With r²SCAN, we obtain for BeZn3SSe3 in Cm a formation energy per atom of -0.88 eV atom⁻¹.